DFT results

Compound & Space group & Theory & Remark & Total magnetic moment per atom [μB/atom] \\
\hline
Nb₂OTe₂ & P1̄ & r2SCAN+rVV10 & - & 0.00 \\
LiV₃O₄ & P4₁22 & r2SCAN+U & - & 0.00 \\
Mn₄CuGe & P4/mmm & r²SCAN & - & 0.00 \\
Sc₂ZrSnO₆ & P1 & r²SCAN & - & 0.00 \\
KNbTe₂ & R3̄m & r²SCAN & the magnetic order is undecided & 0.00 \\
BaTi₂Te₄ & C2/m & r²SCAN & the magnetic order is undecided & 0.29 \\
Mn₃HTe₂Br & P222₁ & HSE06+D3 & - & 0.00 \\
LaBiSnS₅ & P2/m & r2SCAN+rVV10 & - & 0.00 \\
MnFe₅B₃ & P1̄ & r²SCAN & - & 1.59 \\
KTlBiF6 & Pmmm & r²SCAN & - & 0.00 \\
LaSmSiO₅ & C2/c & r²SCAN & 4f moments left out & 0.00 \\
Bi₂MnSnS₆ & P4₂/nnm & r2SCAN+rVV10 & - & 0.00 \\
BaB2 & P63/mmc & r²SCAN & - & 0.00 \\
silver gallium disulfide & P2₁/c & r²SCAN & - & 0.00 \\
SrSc₂TiS₆ & P3̄1m & r²SCAN & - & 0.00 \\
BaIn & Cmcm & PBEsol & - & 0.00 \\
alpha-LiSiON & - & r²SCAN & - & 0.00 \\
Ti2ReO6 & P21/c & r2SCAN+U & - & 0.00 \\
Cu₄O & P2/m & r²SCAN & - & 0.00 \\
Hf₄PtSi₅ & Pmmn & r²SCAN & - & 0.00 \\
Sb₂SiS₅ & P2₁ & r2SCAN+rVV10 & - & 0.00 \\
BaCoPtO4 & R3 & r2SCAN+U & - & 0.05 \\
Sc₄CS₃ & Pnnm & r²SCAN & - & 0.00 \\
B2AsP & I-42d & r2SCAN+rVV10 & - & 0.00 \\
GdIn₂O₄ & Cm & r²SCAN & the magnetic order is undecided & 0.33 \\
BiPtO₄ & P2/m & r2SCAN+rVV10 & - & 0.00 \\
Y₇B & Pmmn & r²SCAN & the magnetic order is undecided & 0.50 \\
CoSbO₄ & I4₁md & HSE06 & - & 0.00 \\
rubidium cyanate & Pbcm & r2SCAN+rVV10 & - & 0.00 \\
LaWO₃ & Pnma & HSE06 & - & 0.00 \\
Bi₂Po₂Te & Pnma & r2SCAN+rVV10 & - & 0.00 \\
Zr₆AlGe & F4₁32 & r²SCAN & - & 0.17 \\